Simulation summary

RPBE//rev-vdW-DF2 run on HCOOH* dissociation to HCO* + OH* on Mo(110) with 2.3 acac/nm² preadsorbed, 1.75 nm² cell, acac: acetylacetonate (remark: the layer has a lower arrangement that the search missed; the reactant is unbound in this method, so this means little) finished: activation barrier from the adsorbed reactant = 0.70 eV
rev-vdW-DF2 run on bare (110)-oriented tantalum surface, ordered monolayer of the phosphonic acid C6H7O3P (R-PO(OH)2 → RPO3* + H2, R = phenyl), 3.72 molecules/nm², 2 per cell (remark: this kind of calculation missed its lab check; such changes were mostly too negative) finished: change in work function on coating = -2.73 eV
LAK ΔSCF on r2SCAN geometries run on monoclinic ZrO2(010) between TiN(001) electrodes with 5.5 more O per nm², Zr atom (bonded to 6 O at 2.04 to 2.21 Å; bonded to the added O; 3.1 Å into the monoclinic ZrO2(010) from the electrode's outer plane) at interstitial O (4.3 Å into the monoclinic ZrO2(010) from the electrode's outer plane) in a stack (remark: atoms' shifts narrowly missed their lab check; one small model of the interface; includes a wider rearrangement of the stack; without the defect, a final state screened by an electron from the metal, up to 1 eV under the poorly screened one; a final state screened by an electron from the metal, up to 1 eV under the poorly screened one) finished: core-level Zr 3d binding-energy shift (relative to the same atom without the defect) = -0.47 eV
HSE06 on r2SCAN geometries run on Ir atom dissolved interstitially in amorphous Y2Si2O7, q = +3, midgap Fermi level, mean over the most stable site in each supercell (remark: not checked against measurements; a learned potential made the glass; the glass settled further in some cells) finished: solution energy (against a free Ir atom) = -2.51 eV
RPBE on rescaled r2SCAN geometries run on Al2Sc (Fd-3m, cubic), freestanding NW (wire axis ∥ [110], D = 0.46 nm), 5 atoms per unit cell, composition Al3Sc2 (remark: not checked against measurements) finished: excess energy over the bulk crystal (0 K, surplus atoms referred to Sc metal) = 1.444 eV/atom, excess energy per nominal surface area (0 K, surplus atoms referred to Sc metal) = 1.45 J/m²
PBE0-D3(BJ)//ωB97X-D3(BJ) run on the gas-phase oxidative addition Pt(CH3)2(cod) + GeH4 → PtH(GeH3)(CH3)2(cod), cod: 1,5-cyclooctadiene (remark: the same calculation in ωB97M-V missed its lab check on transition metals' reaction enthalpies; the path may end in a higher isomer of the product) finished: reaction enthalpy at 298 K = 11.7 kJ/mol
HSE06 run on HfZrO4 (Pc), C on O's site next to Ti on Hf's site, an ordered alloy, in its lowest form at each charge (remark: its two charges lie on unlike sites or axes; not checked against measurements) finished: transition level above valence band (+2/-2) = 3.32 eV, pressure coefficient of the transition level's height above the valence band (+2/-2) = 6 meV/GPa, pressure coefficient of the transition level's depth below the conduction band (+2/-2) = 4 meV/GPa
HISS run on zinc-blende Si0.5Ge0.5, complex formed by a B-on-Si substitution and a vacancy on the Si sublattice, alloy with ordered site occupancy, spin-only moment 2 μ_B at charge state -1, 1 μ_B at charge state -2 (remark: the spin is unsure; the pair isn't bound at some charges; from an extrapolated curve; such barriers missed their lab check, and real ones can be far lower) finished: classical capture barrier from the configuration-coordinate curves (hole capture at charge -2) = 1.45 eV
HSE06 run on ferroelectric orthorhombic HfO2, complex formed by a F-on-O substitution and a La-on-Hf substitution, charge -1, spin 1/2, on the O site with 3 Hf at a mean 2.10 Å, about C1 symmetry, nucleus: F with 2 Hf at 2.15 to 2.17 Å and 1 La at 2.47 Å, part of the defect, 2.15 Å from the atom with the most spin (remark: this charge is never the stable one; the electron may be partly the host's own) finished: net spin on the atom (in its Voronoi cell) = 0.007 electrons
RPBE on rescaled r2SCAN geometries run on NiSi (Pnma, orthorhombic), I at a vacancy trap on the Si sublattice, I coordinated by 6 Ni and 3 Si, vacancy formation energy included, I referenced to I2 gas and removed Si to elemental Si (remark: not checked against measurements) finished: solution energy (without zero-point energy) = 4.13 eV, solution energy (with zero-point energy from r2SCAN) = 4.15 eV
B3LYP-D4/C-PCM with no outer waters run on [Au(C2H3O2)2]⁻(aq), linear, singlet, ligand bound by 2 carboxyl O; ligand, in any protonation state: acetate finished: bond length from Au to the ligand's carboxyl O = 2.040 Å
r2SCAN run on amorphous In-Ga oxide (In:Ga = 1:1), O atom (bonded to 3 Ga; 2.60 Å from the defect) at interstitial H (charge -1; as a hydroxyl; nearest metals Ga at 2.3 Å, In at 2.6 Å, In at 2.7 Å, Ga at 2.7 Å and Ga at 2.7 Å) (remark: not checked against measurements; a learned potential made the glass; metals trap two of the electrons, and in HSE06 such forms are almost never as stable as charge +1; includes a lasting rearrangement of the glass; without the cell's charged background, about 0.2 eV higher per unit of positive charge; with the core hole its sign may differ) finished: initial-state O 1s binding-energy shift (relative to its element's mean in the defect-free film) = -0.66 eV, initial-state O 1s binding-energy shift (relative to the same atom without the defect) = -0.17 eV
r2SCAN+rVV10 run on anatase TiO2:In (2 In replacing Ti, 1 O vacancy, 12-formula-unit cell), most stable configuration found, fully relaxed cell, P1 symmetry, ideal anatase axes with a ≤ b (remark: this method missed its lab check) finished: soft-mode share of the ionic permittivity along c = 0.08
PBEsol on HSE06 geometries run on monoclinic ZrO2 (P21/c, monoclinic), complex formed by an Al-on-Zr substitution and a Si-on-Zr substitution, charge 0, spin 1/2, about C1 symmetry, nucleus: O with 1 Si at 1.66 Å and 2 Zr at 2.21 to 2.78 Å, 2.12 Å from the atom with the most spin (remark: a lower, rearranged state exists) finished: isotropic ¹⁷O hyperfine coupling a = -52.6 MHz, axial ¹⁷O hyperfine coupling b (A∥ = a + 2b) = -58.9 MHz, quadrupole coupling eQVzz/h of ¹⁷O = 5.31 MHz, net spin on the atom (in its Voronoi cell) = 0.369 electrons
PBEsol at r2SCAN's lattice run on beta-Ga2O3 (C2/m, monoclinic), complex formed by a Si-on-Ga substitution and a Zn-on-Ga substitution, charge 0, at a 4-fold site of Ga, C1 symmetry, local vibrational mode: the 3rd highest of 4, mainly a stretch of O-Si (remark: its lab check passed, but had no case like this; may lie within the host's longitudinal optical band) finished: harmonic wavenumber = 834 cm-1
PBEsol on rescaled r2SCAN geometries (VASP) run on Au (Fm-3m), Ir on Au's site at the coherent twin boundary on (111) (remark: not checked against measurements) finished: segregation energy (on the site nearest the fault plane, negative if bound) = 0.066 eV, segregation energy (on the lowest site near the fault, negative if bound) = 0.045 eV
RPBE run on Fe/W(110), single adatom at a close-packed step (remark: the same calculation in r2SCAN+rVV10 missed its lab check on barriers) finished: hopping barrier on the upper terrace = 0.514 eV, hopping barrier along the step's foot = 0.510 eV, barrier for descending the step by a hop, from its upper edge = 0.945 eV, Ehrlich-Schwoebel barrier by a hop (descent saddle less terrace saddle) = 0.693 eV, barrier for descending the step by exchange, from its upper edge = 1.423 eV, Ehrlich-Schwoebel barrier by exchange (descent saddle less terrace saddle) = 1.171 eV
r2SCAN ΔSCF on HSE06 geometries run on SiO2/GaN (polar faces), Ga atom (bonded to 3 N at 2.01 to 2.04 Å and 1 Si at 2.48 Å; 1.8 Å from the defect's centre; 0.5 Å into the GaN from the interface at the Ga face (0001) of GaN) at an O vacancy (charge 0; 0.7 Å into the amorphous SiO2 from the interface at the Ga face (0001) of GaN) in a stack (remark: atoms' shifts narrowly missed their lab check; one small model of the interface) finished: core-level Ga 2p binding-energy shift (relative to the same atom without the defect) = -0.86 eV
r2SCAN on HSE06 geometries run on 4H-SiC (P63mc), Ti on Si's site next to interstitial N, 4H polytype, charge 0, spin 1/2, on the quasi-cubic site of Si, about Cs symmetry, nucleus: N with 1 C at 1.34 Å, 1 Si at 1.67 Å and 1 Ti at 1.92 Å, part of the defect and with the most spin finished: net spin on the atom (in its Voronoi cell) = 0.474 electrons
rev-vdW-DF2 run on bond scission of adsorbed CH2C(O)CHC(O)O that gives CHC(O)CHC(O)O* and H* on platinum (111) finished: C-H distance in the transition state (breaking bond) = 1.55 Å, magnitude of the transition state's imaginary frequency (rigid slab) = 735 cm-1, net Bader charge on the adsorbate in the transition state = -0.62 e, zero-point correction to the forward barrier = -0.16 eV
LDA on r2SCAN+rVV10 geometries run on polar Pca2_1 Hf0.5Zr0.5O2(001) slab between the O faces of two IrO2(100) electrodes shorted together, 8 cation planes thick, ordered alloy, rutile IrO2 strained to fit the film, abrupt single-domain model, polarization counted from cubic fluorite, with 1 O removed for each outermost cation at its top interface, polarized toward the top interface (remark: not checked against measurements; some inner layers became tetragonal or distorted; an electrode reconstructed; the reference film became distorted at an interface; includes any change in the interface's reconstruction) finished: energy change from the stoichiometric interface (relative to O2 at 0 K, uncorrected) = 3.89 eV per O removed
RPBE//rev-vdW-DF2 run on elementary step Ir(CH2CHCH2)* → Ir(CH2CHCH)* + H* on the Si-precovered (15.3 per nm²) Si-terminated IrSi(011) surface, axes b < a < c, surface cell area 1.57 nm² (remark: the surface itself rearranges; the layer is metastable; it binds differently on the clean surface) finished: energy of the transition state less that on the clean surface, both relative to the gas = -1.00 eV
r2SCAN ΔSCF on r2SCAN+rVV10 geometries run on bare (111)-oriented nickel surface, N atom (in H3N2; bonded to 2 H and N, and to Ni of the surface) of the adsorbed product of the step N2H4 → NHNH2* + H* (N2H4 dissociates at a bond to H), at a coverage of 1.20/nm² (remark: not checked against measurements; the product may have lower forms) finished: core-level N 1s binding-energy shift (relative to N bonded to 2 H and N in gaseous N2H4, after adding the adsorbate-free surface's work function) = -0.67 eV, initial-state part of the N 1s shift (relative to N bonded to 2 H and N in gaseous N2H4, after adding the adsorbate-free surface's work function) = 2.89 eV, final-state (screening) part of the N 1s shift (relative to N bonded to 2 H and N in gaseous N2H4, after adding the adsorbate-free surface's work function) = -3.56 eV
RPBE on r2SCAN geometries run on Ta5N6 (P63/mcm, hexagonal), Ga-on-N substitution (remark: not checked against measurements) finished: solution energy (against bulk Ga and N2) = 4.10 eV